compound  symmetry  system  method  remark  energy relative to the unstrained cell [meV/atom]
ordered W0.75Mo0.25O3  Pmm2  +1.5% uniaxial deformation along [010]  DFT-PBE  doubtful: it includes the strain energy of another functional's geometry  -0.304